Computed values

interstitial Rh in low-density vitreous SiO2, charge state 0, averaged over the lowest-energy site in each cell / DD-PBE0 on r2SCAN geometries (remark: not checked against measurements; the glass is a bond-switching model) / formation energy with μ_Rh set to the energy of an isolated Rh atom: -0.44 eV
Ir interstitial in a-ZrSiO4, q = -1 e, Fermi level in mid-gap, arithmetic mean over the global-minimum sites of the cells / r²SCAN (remark: not checked against measurements; a learned potential made the glass) / dissolution energy relative to bulk Ir: 4.39 eV / formation energy with μ_Ir set to the energy of an isolated Ir atom: -2.71 eV
tetragonal IrO2 (iridium oxide) (P4_2/mnm, tetragonal), nitrogen trapped by the iridium vacancy, N (1 O neighbours), off-lattice host O, energy incl. vacancy formation, μ_N referenced to N2 gas, μ_Ir to pure Ir / r²SCAN (remark: not checked against measurements) / energy of solution ΔE_sol (ZPE not included): 5.17 eV / ZPE-corrected solution energy: 5.24 eV
cubic Al1 Os1 (Pm-3m, cubic), helium trapped by the osmium vacancy, He adjacent to 8 Al and 6 Os, E_f(vacancy) included, reference states: He gas for the solute, pure Os for the removed atom / r2SCAN+rVV10 on rescaled r2SCAN geometries (remark: not checked against measurements) / energy of solution ΔE_sol (ZPE not included): 3.17 eV / solution energy E_sol with r²SCAN ZPE: 3.25 eV